Computed values

harmonic transition-state theory on RPBE//rev-vdW-DF2 run on the reaction Mo(acac)* + H* → Mo* + Hacac* on Mo(110), Hacac: acetylacetone (enol), acac: acetylacetonate (remark: the barrier may be far too high, as the path may not begin at the reactant's lowest pose; only an estimate, as no saddle converged) finished: common logarithm of the rate constant of the forward reaction in s⁻¹ per site, at 200 °C and unit coverages = -6.0, common logarithm of the rate constant of the forward reaction in s⁻¹ per site, at 300 °C and unit coverages = -2.8, common logarithm of the rate constant of the forward reaction in s⁻¹ per site, at 400 °C and unit coverages = -0.6, log10 of the site-normalized backward rate constant in s⁻¹ at unit coverages, 300 °C = 8.8
harmonic transition-state theory on rev-vdW-DF2 run on dissociation of SiH₂N(C(CH₃)(NCH₃))(CH₃)* into Me-amd* and SiH₂* on the Si-terminated (011) surface of MnP-type RhSi (axes b < a < c), Me-amd: N,N'-dimethylacetamidinate (remark: this method missed its lab check on barriers) finished: log10(kf/s⁻¹) at 200 °C = 6.9, log10(kf/s⁻¹) at 300 °C = 7.8, log10(kf/s⁻¹) at 400 °C = 8.5, log10 of the site-normalized backward rate constant in s⁻¹ at unit coverages, 300 °C = 8.9
harmonic transition-state theory on RPBE//rev-vdW-DF2 run on *Al(CH₃)BrCl → *Al(CH₃)Br + *Cl on Al₃Ta(110) (Al-terminated) (remark: no saddle was found on the path) finished: log10(kf/s⁻¹) at 200 °C = 9.6, log10(kf/s⁻¹) at 300 °C = 10.4, log10(kf/s⁻¹) at 400 °C = 10.9, log10 of the reactive uptake coefficient per gas-surface collision at T = 300 °C = 0.0
harmonic transition-state theory on optB88-vdW//rev-vdW-DF2 run on *CH₂CC + *O → *CHCC + *OH on Ru(101̄5) (remark: the same calculation in rev-vdW-DF2 missed its lab check on barriers; a much lower path may exist) finished: common logarithm of the rate constant of the forward reaction in s⁻¹ per site, at 200 °C and unit coverages = -5.6, common logarithm of the rate constant of the forward reaction in s⁻¹ per site, at 300 °C and unit coverages = -2.3, common logarithm of the rate constant of the forward reaction in s⁻¹ per site, at 400 °C and unit coverages = 0.1, log10 of the site-normalized backward rate constant in s⁻¹ at unit coverages, 300 °C = 1.8
harmonic transition-state theory on rev-vdW-DF2 run on the reaction SiH3N(CH3)2* → SiH2N(CH3)2* + H* on Ru/Si-terminated CsCl-type RuSi(110) (remark: this method missed its lab check on barriers; the saddle has no imaginary mode on a rigid slab; it probably has a faster way to split) finished: log10(kf/s⁻¹) at 200 °C = 12.0, log10(kf/s⁻¹) at 300 °C = 12.2, log10(kf/s⁻¹) at 400 °C = 12.3, log10 of the site-normalized backward rate constant in s⁻¹ at unit coverages, 300 °C = 11.1, log10 of the reactive uptake coefficient per gas-surface collision at T = 300 °C = 0.0
harmonic transition-state theory on rev-vdW-DF2 run on formation of OH* and SiI* from SiIOH* on (101̄1)-oriented hexagonal MoSi₂ with a terminating Si layer (remark: this method missed its lab check on barriers) finished: log10(kf/s⁻¹) at 200 °C = 10.7, log10(kf/s⁻¹) at 300 °C = 11.1, log10(kf/s⁻¹) at 400 °C = 11.3, log10 of the site-normalized backward rate constant in s⁻¹ at unit coverages, 300 °C = 8.5
harmonic transition-state theory on RPBE//rev-vdW-DF2 run on bond-breaking step that turns adsorbed SiCl₂ into adsorbed SiCl plus chlorine adatom on Ni/Si-terminated NiSi(111) finished: log10(kf/s⁻¹) at 200 °C = 6.6, log10(kf/s⁻¹) at 300 °C = 7.5, log10(kf/s⁻¹) at 400 °C = 8.2, log10 of the site-normalized backward rate constant in s⁻¹ at unit coverages, 300 °C = 0.7, log10 of the reactive uptake coefficient per gas-surface collision at T = 300 °C = 0.0
harmonic transition-state theory on RPBE//rev-vdW-DF2 run on cyclo[CCCH₂CHCHCCHCH]* → cyclo[CCCHCHCCHCHCH]* + H* on Rh(111) finished: log10(kf/s⁻¹) at 200 °C = 6.2, log10(kf/s⁻¹) at 300 °C = 7.5, log10(kf/s⁻¹) at 400 °C = 8.3, log10 of the site-normalized backward rate constant in s⁻¹ at unit coverages, 300 °C = 3.9
harmonic transition-state theory on RPBE//rev-vdW-DF2 run on AlH(CH₃)I_ads → AlH(CH₃)_ads + I_ads on aluminum-terminated theta-phase CuAl₂(001) (remark: an earlier saddle may be higher) finished: log10(kf/s⁻¹) at 200 °C = 11.0, log10(kf/s⁻¹) at 300 °C = 11.2, log10(kf/s⁻¹) at 400 °C = 11.4, log10 of the site-normalized backward rate constant in s⁻¹ at unit coverages, 300 °C = 11.4, log10 of the reactive uptake coefficient per gas-surface collision at T = 300 °C = 0.0
harmonic transition-state theory on optB88-vdW//rev-vdW-DF2 run on the reaction SiClN(CH3)2* → N(CH3)2* + SiCl* on Si-terminated C49-TiSi2(021) (axes a < c < b) (remark: the same calculation in rev-vdW-DF2 missed its lab check on barriers) finished: log10(kf/s⁻¹) at 200 °C = 10.1, log10(kf/s⁻¹) at 300 °C = 10.6, log10(kf/s⁻¹) at 400 °C = 11.1, log10 of the site-normalized backward rate constant in s⁻¹ at unit coverages, 300 °C = 7.4
harmonic transition-state theory on r2SCAN+rVV10//rev-vdW-DF2 run on reaction Ti(N(CH3)2)2(CH3)Cl* + H* → Ti(N(CH3)2)2Cl* + CH4* on Al-terminated Al3Ti(110) (remark: the same calculation in rev-vdW-DF2 missed its lab check on barriers) finished: common logarithm of the rate constant of the forward reaction in s⁻¹ per site, at 200 °C and unit coverages = 5.0, common logarithm of the rate constant of the forward reaction in s⁻¹ per site, at 300 °C and unit coverages = 6.5, common logarithm of the rate constant of the forward reaction in s⁻¹ per site, at 400 °C and unit coverages = 7.6, log10 of the site-normalized backward rate constant in s⁻¹ at unit coverages, 300 °C = -2.3
harmonic transition-state theory on rev-vdW-DF2 run on *CH₃N → *CH₃ + *N on CoSi₂(111) (Si-terminated) (remark: this method missed its lab check on barriers; the surface itself rearranges) finished: log10(kf/s⁻¹) at 200 °C = -10.5, log10(kf/s⁻¹) at 300 °C = -6.5, log10(kf/s⁻¹) at 400 °C = -3.6